Relaxed structures from a DFT study of these cases:
- the etch step (*Ge)2GeH2 + H(g) → (*Ge)GeH3 + *Ge• (H• breaking the Ge-Ge back bond; once the site has reacted with 1 H2) on Ge(111), with one H on each top Ge atom
- the etch step H(g) → H (on the site's own Ge), with the surface's Ge-Ge (the named bond) parted (the first reaction of H• near the Ge-Ge back bond of (*Ge)2GeH2; once the site has reacted with 1 H2) on Ge(111), with one H on each top Ge atom

They can include metastable forms, forms that only their symmetry keeps from distorting, and reference structures, such as a clean host or a free molecule. Many lattices were held, and may come from another functional. Learned potentials proposed many of the starting structures, and made any amorphous part.

A slab (54 Ge and 21 H atoms, net moment 1 μB), relaxed in r2SCAN+rVV10 with the first 27 atoms held:
75
Lattice="11.9997 0 0 -5.9999 10.3921 0 0 0 25" pbc="T T F"
H 0 0 6
H 4 0 6
H 8 0 6
H -2 3.464 6
H 2 3.464 6
H 6 3.464 6
H -4 6.928 6
H 0 6.928 6
H 4 6.928 6
Ge 0 0 7.541
Ge 4 0 7.541
Ge 8 0 7.541
Ge -2 3.464 7.541
Ge 2 3.464 7.541
Ge 6 3.464 7.541
Ge -4 6.928 7.541
Ge 0 6.928 7.541
Ge 4 6.928 7.541
Ge 0 2.309 8.358
Ge 4 2.309 8.358
Ge 8 2.309 8.358
Ge -2 5.773 8.358
Ge 2 5.773 8.358
Ge 6 5.773 8.358
Ge -4 9.237 8.358
Ge 0 9.237 8.358
Ge 4 9.237 8.358
Ge 0.001 2.306 10.794
Ge 8.001 2.306 10.794
Ge 4.01 2.369 10.835
Ge -2 5.764 10.793
Ge 1.998 5.776 10.806
Ge 6.008 5.79 10.808
Ge -0.006 9.241 10.785
Ge 4.004 9.239 10.786
Ge -3.966 9.255 10.774
Ge 6.001 1.148 11.609
Ge 10.002 1.15 11.615
Ge 2.017 1.164 11.599
Ge 0.001 4.612 11.617
Ge 7.999 4.612 11.619
Ge -1.991 8.07 11.609
Ge 2.003 8.084 11.598
Ge 6.036 8.114 11.561
Ge 4.006 4.7 11.738
Ge 6.025 1.044 14.041
Ge 2.002 1.084 14.03
Ge -2.025 8.02 14.047
Ge 1.997 8.016 14.023
Ge 6.032 8.117 13.977
Ge 9.995 1.129 14.059
Ge -0.004 4.567 14.057
Ge 7.966 4.564 14.061
Ge 3.987 4.542 14.245
H 4.662 7.469 14.316
Ge 6.016 3.323 14.849
Ge 9.984 3.437 14.844
Ge 0 6.877 14.829
Ge 7.956 6.878 14.829
Ge -1.997 10.325 14.833
Ge 2.036 10.298 14.841
Ge 6.001 10.374 14.832
Ge 1.961 3.35 14.85
Ge 4.099 5.932 16.269
H 1.874 3.297 16.397
H 6.101 3.302 16.399
H 9.996 3.436 16.394
H -0.007 6.891 16.38
H 7.973 6.92 16.377
H 3.115 7.098 16.41
H -5.976 10.349 16.38
H -2 10.345 16.383
H 2.018 10.317 16.391
H 5.517 6.431 16.554
H 3.756 4.871 17.326

A slab (54 Ge and 21 H atoms, net moment 1 μB), relaxed in r2SCAN+rVV10 with the first 27 atoms held:
75
Lattice="11.9997 0 0 -5.9999 10.3921 0 0 0 25" pbc="T T F"
H 0 0 6
H 4 0 6
H 8 0 6
H -2 3.464 6
H 2 3.464 6
H 6 3.464 6
H -4 6.928 6
H 0 6.928 6
H 4 6.928 6
Ge 0 0 7.541
Ge 4 0 7.541
Ge 8 0 7.541
Ge -2 3.464 7.541
Ge 2 3.464 7.541
Ge 6 3.464 7.541
Ge -4 6.928 7.541
Ge 0 6.928 7.541
Ge 4 6.928 7.541
Ge 0 2.309 8.358
Ge 4 2.309 8.358
Ge 8 2.309 8.358
Ge -2 5.773 8.358
Ge 2 5.773 8.358
Ge 6 5.773 8.358
Ge -4 9.237 8.358
Ge 0 9.237 8.358
Ge 4 9.237 8.358
Ge -0.008 2.313 10.794
Ge 4 2.299 10.784
Ge 7.997 2.311 10.794
Ge -2.002 5.774 10.792
Ge 2.004 5.765 10.806
Ge 6.002 5.774 10.786
Ge 0.055 9.213 10.835
Ge 4.018 9.234 10.809
Ge -3.968 9.257 10.774
Ge 1.994 1.166 11.611
Ge 5.994 1.153 11.603
Ge 9.994 1.154 11.617
Ge -0.006 4.62 11.616
Ge 4.004 4.613 11.604
Ge 7.997 4.621 11.611
Ge -1.986 8.088 11.597
Ge 6.047 8.095 11.561
Ge 2.075 8.041 11.736
Ge 1.938 1.164 14.05
Ge 5.918 1.217 14.032
Ge 3.944 4.656 14.028
Ge -2.064 8.112 14.028
Ge 6.05 8.097 13.977
Ge 9.938 1.149 14.058
Ge -0.047 4.636 14.055
Ge 7.972 4.618 14.054
Ge 1.932 8.098 14.245
H 4.794 7.254 14.323
Ge 3.945 0.026 14.83
Ge 7.889 0.074 14.844
Ge 1.961 3.487 14.829
Ge 5.935 3.525 14.833
Ge 9.968 3.458 14.84
Ge -0.119 6.945 14.846
Ge 7.982 6.927 14.829
Ge 5.94 10.379 14.83
Ge 3.186 7.503 16.276
H 3.968 0.01 16.38
H 7.909 0.161 16.393
H 1.966 3.473 16.38
H 5.962 3.494 16.382
H 9.976 3.461 16.391
H 3.722 6.076 16.417
H -0.211 6.894 16.393
H 7.977 6.958 16.378
H 5.986 10.368 16.378
H 4.311 8.497 16.569
H 2.088 7.718 17.329

A slab (54 Ge and 21 H atoms, net moment 1 μB), relaxed in r2SCAN+rVV10 with the first 27 atoms held:
75
Lattice="11.9997 0 0 -5.9999 10.3921 0 0 0 25" pbc="T T F"
H 0 0 6
H 4 0 6
H 8 0 6
H -2 3.464 6
H 2 3.464 6
H 6 3.464 6
H -4 6.928 6
H 0 6.928 6
H 4 6.928 6
Ge 0 0 7.541
Ge 4 0 7.541
Ge 8 0 7.541
Ge -2 3.464 7.541
Ge 2 3.464 7.541
Ge 6 3.464 7.541
Ge -4 6.928 7.541
Ge 0 6.928 7.541
Ge 4 6.928 7.541
Ge 0 2.309 8.358
Ge 4 2.309 8.358
Ge 8 2.309 8.358
Ge -2 5.773 8.358
Ge 2 5.773 8.358
Ge 6 5.773 8.358
Ge -4 9.237 8.358
Ge 0 9.237 8.358
Ge 4 9.237 8.358
Ge -0.011 2.312 10.794
Ge 3.998 2.297 10.785
Ge 7.998 2.31 10.794
Ge -2.001 5.774 10.793
Ge 2.002 5.765 10.806
Ge 6.002 5.771 10.786
Ge 0.055 9.213 10.835
Ge 4.015 9.233 10.809
Ge -3.971 9.254 10.774
Ge 1.991 1.163 11.608
Ge 5.995 1.154 11.606
Ge 9.994 1.152 11.619
Ge -0.006 4.619 11.618
Ge 4.002 4.612 11.602
Ge 7.998 4.62 11.612
Ge -1.986 8.089 11.598
Ge 6.043 8.092 11.561
Ge 2.072 8.04 11.736
Ge 1.938 1.162 14.046
Ge 5.919 1.217 14.037
Ge 3.942 4.648 14.026
Ge -2.06 8.112 14.028
Ge 6.05 8.093 13.978
Ge 9.937 1.144 14.062
Ge -0.052 4.634 14.059
Ge 7.971 4.619 14.055
Ge 1.93 8.094 14.244
H 4.802 7.24 14.324
Ge 3.944 0.026 14.831
Ge 7.887 0.068 14.846
Ge 1.957 3.483 14.829
Ge 5.935 3.525 14.837
Ge 9.963 3.455 14.842
Ge 7.985 6.929 14.828
Ge 5.941 10.375 14.83
Ge -0.119 6.944 14.85
Ge 3.195 7.503 16.267
H 3.962 0.009 16.381
H 7.906 0.149 16.397
H 1.968 3.465 16.38
H 5.955 3.496 16.387
H 9.969 3.46 16.392
H 3.759 6.086 16.398
H -0.209 6.895 16.397
H 7.981 6.956 16.377
H 5.992 10.363 16.377
H 4.303 8.517 16.561
H 2.098 7.692 17.326

A slab (54 Ge and 21 H atoms, net moment 1 μB), relaxed in r2SCAN+rVV10 with the first 27 atoms held:
75
Lattice="11.9997 0 0 -5.9999 10.3921 0 0 0 25" pbc="T T F"
H 0 0 6
H 4 0 6
H 8 0 6
H -2 3.464 6
H 2 3.464 6
H 6 3.464 6
H -4 6.928 6
H 0 6.928 6
H 4 6.928 6
Ge 0 0 7.541
Ge 4 0 7.541
Ge 8 0 7.541
Ge -2 3.464 7.541
Ge 2 3.464 7.541
Ge 6 3.464 7.541
Ge -4 6.928 7.541
Ge 0 6.928 7.541
Ge 4 6.928 7.541
Ge 0 2.309 8.358
Ge 4 2.309 8.358
Ge 8 2.309 8.358
Ge -2 5.773 8.358
Ge 2 5.773 8.358
Ge 6 5.773 8.358
Ge -4 9.237 8.358
Ge 0 9.237 8.358
Ge 4 9.237 8.358
Ge 0.002 2.3 10.794
Ge 8 2.299 10.796
Ge 4.008 2.368 10.837
Ge -2 5.754 10.795
Ge 1.997 5.776 10.806
Ge 6.01 5.785 10.81
Ge -0.009 9.238 10.785
Ge 4.004 9.235 10.787
Ge -3.963 9.252 10.774
Ge 5.997 1.145 11.607
Ge 10.002 1.144 11.616
Ge 2.017 1.159 11.602
Ge 0.002 4.603 11.619
Ge 7.999 4.603 11.623
Ge -1.99 8.061 11.609
Ge 1.999 8.083 11.597
Ge 6.039 8.111 11.557
Ge 4.004 4.699 11.739
Ge 6.02 1.04 14.04
Ge 1.999 1.07 14.034
Ge -2.012 8.011 14.048
Ge 2 8.008 14.02
Ge 6.043 8.103 13.973
Ge 9.993 1.115 14.062
Ge -0.009 4.551 14.061
Ge 7.965 4.556 14.068
Ge 3.979 4.536 14.246
H 4.678 7.444 14.306
Ge 0.009 6.864 14.831
Ge 7.97 6.873 14.83
Ge -1.997 10.315 14.833
Ge 2.028 10.289 14.839
Ge 5.998 10.355 14.835
Ge 1.958 3.337 14.855
Ge 6.009 3.318 14.854
Ge 9.979 3.421 14.851
Ge 4.109 5.937 16.261
H 1.874 3.286 16.402
H 6.09 3.291 16.404
H 9.991 3.424 16.401
H 0.01 6.887 16.381
H 7.985 6.925 16.377
H 3.191 7.157 16.386
H -1.999 10.334 16.384
H 2.007 10.312 16.389
H 6.022 10.334 16.384
H 5.55 6.361 16.552
H 3.703 4.911 17.331

A slab (54 Ge and 21 H atoms, net moment 1 μB), relaxed in r2SCAN+rVV10 with the first 27 atoms held:
75
Lattice="11.9997 0 0 -5.9999 10.3921 0 0 0 25" pbc="T T F"
H 0 0 6
H 4 0 6
H 8 0 6
H -2 3.464 6
H 2 3.464 6
H 6 3.464 6
H -4 6.928 6
H 0 6.928 6
H 4 6.928 6
Ge 0 0 7.541
Ge 4 0 7.541
Ge 8 0 7.541
Ge -2 3.464 7.541
Ge 2 3.464 7.541
Ge 6 3.464 7.541
Ge -4 6.928 7.541
Ge 0 6.928 7.541
Ge 4 6.928 7.541
Ge 0 2.309 8.358
Ge 4 2.309 8.358
Ge 8 2.309 8.358
Ge -2 5.773 8.358
Ge 2 5.773 8.358
Ge 6 5.773 8.358
Ge -4 9.237 8.358
Ge 0 9.237 8.358
Ge 4 9.237 8.358
Ge 0.001 2.307 10.794
Ge 8.001 2.306 10.794
Ge 4.011 2.368 10.836
Ge -2.001 5.764 10.794
Ge 1.997 5.775 10.806
Ge 6.007 5.79 10.808
Ge -0.006 9.241 10.786
Ge 4.004 9.239 10.786
Ge -3.966 9.257 10.774
Ge 6.002 1.148 11.608
Ge 2.017 1.164 11.6
Ge 10.002 1.15 11.615
Ge 0 4.612 11.617
Ge 7.999 4.612 11.618
Ge -1.992 8.071 11.608
Ge 2.003 8.083 11.598
Ge 6.037 8.115 11.558
Ge 4.005 4.699 11.738
Ge 6.022 1.043 14.042
Ge 2 1.08 14.031
Ge -2.03 8.019 14.048
Ge 1.99 8.021 14.022
Ge 6.025 8.114 13.973
Ge 9.994 1.13 14.059
Ge -0.002 4.566 14.059
Ge 7.965 4.562 14.06
Ge 3.987 4.54 14.245
H 4.65 7.472 14.303
Ge 6.015 3.321 14.849
Ge 9.984 3.438 14.845
Ge -0.004 6.878 14.83
Ge 7.949 6.875 14.827
Ge -1.999 10.323 14.835
Ge 2.035 10.301 14.842
Ge 5.998 10.37 14.831
Ge 1.961 3.346 14.852
Ge 4.079 5.926 16.271
H 1.875 3.295 16.399
H 6.102 3.3 16.399
H 9.993 3.438 16.395
H -0.008 6.895 16.38
H 7.965 6.918 16.376
H 3.043 7.042 16.423
H -2.001 10.342 16.385
H 2.016 10.317 16.392
H 6.021 10.345 16.38
H 5.472 6.491 16.549
H 3.793 4.85 17.33

A slab (54 Ge and 21 H atoms, net moment 1 μB), relaxed in r2SCAN+rVV10 with the first 27 atoms held:
75
Lattice="11.9997 0 0 -5.9999 10.3921 0 0 0 25" pbc="T T F"
H 0 0 6
H 4 0 6
H 8 0 6
H -2 3.464 6
H 2 3.464 6
H 6 3.464 6
H -4 6.928 6
H 0 6.928 6
H 4 6.928 6
Ge 0 0 7.541
Ge 4 0 7.541
Ge 8 0 7.541
Ge -2 3.464 7.541
Ge 2 3.464 7.541
Ge 6 3.464 7.541
Ge -4 6.928 7.541
Ge 0 6.928 7.541
Ge 4 6.928 7.541
Ge 0 2.309 8.358
Ge 4 2.309 8.358
Ge 8 2.309 8.358
Ge -2 5.773 8.358
Ge 2 5.773 8.358
Ge 6 5.773 8.358
Ge -4 9.237 8.358
Ge 0 9.237 8.358
Ge 4 9.237 8.358
Ge -0.012 2.313 10.793
Ge 3.998 2.293 10.784
Ge 7.997 2.311 10.795
Ge -2.001 5.774 10.793
Ge 2.004 5.764 10.806
Ge 6.001 5.772 10.787
Ge 0.056 9.211 10.835
Ge 4.015 9.235 10.808
Ge -3.97 9.255 10.775
Ge 1.989 1.164 11.609
Ge 5.996 1.152 11.608
Ge 9.993 1.153 11.619
Ge -0.006 4.619 11.617
Ge 4.003 4.608 11.602
Ge 7.997 4.62 11.616
Ge -1.985 8.088 11.601
Ge 6.043 8.093 11.56
Ge 2.074 8.04 11.735
Ge 1.938 1.159 14.048
Ge 5.918 1.214 14.041
Ge 3.941 4.65 14.024
Ge -2.056 8.106 14.033
Ge 6.055 8.088 13.976
Ge 9.935 1.138 14.063
Ge -0.053 4.625 14.058
Ge 7.971 4.615 14.06
Ge 1.932 8.089 14.243
H 4.806 7.235 14.321
Ge 3.944 0.021 14.835
Ge 9.961 3.447 14.848
Ge 1.959 3.483 14.831
Ge 5.931 3.525 14.84
Ge 7.989 6.925 14.832
Ge 5.94 10.372 14.831
Ge 7.886 0.062 14.852
Ge -0.114 6.934 14.853
Ge 3.203 7.499 16.262
H 3.96 0.008 16.385
H 7.91 0.143 16.402
H 1.972 3.469 16.381
H 5.948 3.492 16.389
H 9.971 3.453 16.399
H 3.754 6.077 16.398
H -0.202 6.883 16.4
H 7.977 6.957 16.381
H 5.992 10.361 16.379
H 4.321 8.503 16.552
H 2.108 7.701 17.32
